DFT results

optB88-vdW predicts that Al2PtPd (P4/mmm) has a density of states N(E) averaged over approximately EF ± 0.2 eV of 0.330 states/eV per atom and an average vF of 9.489 10⁵ m/s.
PET-OMat-S (machine-learned potential) predicts that Y2NiZnSi2 (Pmm2) has a B0 of 91 GPa.
HSE06 gives ScAuZnAl (F-43m) a B0 of 107 GPa.
r2SCAN predicts that InGa3SbAs3 (Pm) has a maximum zone-centre vibrational frequency of the computational cell of 257.6 cm-1 and a mixing energy relative to InGa3As4 and InGa3Sb4 in the Pmm2 structure of 21.84 meV/atom.
PBEsol gives CsC2O2 (C2/m) (+1.2% strain applied along the [010] axis) a strain energy per atom of 0.214 meV/atom and a σ_uniaxial (tensile > 0) of 0.317 GPa.
PET-OMAD-S (machine-learned potential) gives CdBe5S5Se (P3m1) a c44 of 36.12 GPa, a Poisson's ratio (Voigt–Reuss–Hill average) of 0.267, a polycrystalline longitudinal sound velocity of 6.418 km/s, an aggregate shear-wave velocity VS of 3.621 km/s and a Debye temperature derived from elastic moduli of 474.4 K.
PBEsol predicts that Cd2ScZn (F-43m) has a Debye temperature derived from elastic moduli of 258.3 K.
PBEsol gives PtCu2Al (P4/mmm) a mean atomic volume of 12.8 Å³ per atom.
r2SCAN+rVV10 predicts that HgSnSe (Cmme) (+2% biaxial strain in the (001) plane, other dimensions held) (remark: doubtful) has a strain energy per atom of 7.555 meV/atom.
PET-OMAD-S (machine-learned potential) predicts that Mg4Hg2TeS5 (P1) has a mean atomic volume of 24.8 Å³ per atom.
PBEsol gives TiTa2Mo (F-43m) a mean atomic volume of 16.6 Å³ per atom.
optB88-vdW gives PdAu2Sn4 (R-3m) (+3% strain applied along the [0001] axis) a mean atomic volume of 25.0 Å³ per atom.
r2SCAN predicts that ordered InTe0.5Se0.5 (P4mm) has a density of states N(E) averaged over approximately EF ± 0.2 eV of 0.410 states/eV per atom, an average vF of 8.783 10⁵ m/s, an orientationally averaged unscreened plasma frequency of 5.756 eV, a basal-plane Drude plasma energy ħω_p of 6.312 eV, a free-carrier plasma energy in the c direction of 4.440 eV and a ⟨ρλ⟩ (orientational average) of 14.29 10⁻¹⁶ Ω m².
rev-vdW-DF2 predicts that ZrSSe (P3m1) has a heat of formation of -1.56 eV atom⁻¹.
HSE06 gives CdFe2SiP (I4mm) a mean atomic volume of 13.3 Å³ per atom.
r2SCAN gives Ba2ZrTiN4 (P4mm) a calculated bandgap of 1.19 eV.
r2SCAN predicts that Ag3Cu (P63/mmc) has a mean atomic volume of 15.9 Å³ per atom.
HSE06 predicts that K3AuI2 (I4/mmm) has a c13 of 3.58 GPa, a c33 of 25.09 GPa, a c44 of 3.66 GPa, a Poisson's ratio (Voigt–Reuss–Hill average) of 0.274, a polycrystalline longitudinal sound velocity of 2.279 km/s and an aggregate shear-wave velocity VS of 1.271 km/s.
r2SCAN predicts that CuCdGaSe3 (Cm) has a mean atomic volume of 24.0 Å³ per atom.
SCAN+rVV10 predicts that TiNbSnC (P-3m1) has a density of states N(E) averaged over approximately EF ± 0.2 eV of 0.440 states/eV per atom.
PBEsol gives Cs2Sn2Cl5I (Amm2) (+1% (001) biaxial strain) (remark: without LO-TO splitting) a highest Γ-point phonon frequency of 240 cm-1.
PBEsol gives Mg2PbS3 (P-3m1) (remark: without LO-TO splitting) a highest Γ-point phonon frequency of 344 cm-1.
HSE06 gives BaCuSb (P-6m2) a calculated bandgap of 0.34 eV.
PET-MAD-S 1.6+D3(BJ) (machine-learned potential) gives Ba2AgN (R3m) (remark: without LO-TO splitting) a highest Γ-point phonon frequency of 338 cm-1.